First-principles data

According to DFT-r2SCAN, orthorhombic Zr3TiO8 [Amm2] has a cell volume per atom of 11.0 A^3/atom. According to DFT-PBE, a nanosheet of CrOCl (remark: doubtful: it includes the strain energy of another functional's geometry) has a ΔEf of -1.60 eV/atom.